First-principles data

LaNbSe4 (space group P2/c) by r²SCAN+rVV10 → formation energy -1.4 eV per atom
Zn4CO (space group P1) by DFT-r2SCAN → formation energy -0.4 eV per atom